formula  symmetry  method  result
SnGdS  P4/nmm  PBEsol  theoretical density 6.299 g/cm^3; mean NN distance 2.850 Å; unit-cell parameter a 4.428 Å; lattice parameter c 8.283 Å; average nearest-neighbor distance at the 4-coordinate S site 2.637 Å
SnMgO3  Cmcm  HSE06  theoretical density 5.883 g/cm^3; mean NN distance 2.053 Å; unit-cell parameter a 2.993 Å; b-axis lattice constant 9.769 Å; lattice parameter c 7.376 Å; average nearest-neighbor distance at the 6-coordinate Sn site 2.064 Å